[r²SCAN+rVV10] Hf(NMe2)4 adsorbed on Ge(111), with one Cl on each top Ge atom, coverage 0.80 per nm², intact (remark: the gap nearly closes, so it's sensitive to the cell and method): q_ads (Bader, net) = 0.12 e, vacuum level shift upon adsorption = -0.43 eV